First-principles data

formula & symmetry & functional & formation enthalpy [eV per atom] \\
\hline
C2 Na2 O6 Sr1 & R-3, rhombohedral & r²SCAN & -2.11 \\